compound & symmetry & method & volume [Å³ per atom] \\
\hline
ordered Ga0.5Al0.5P & R-3m & r²SCAN & 20.8 \\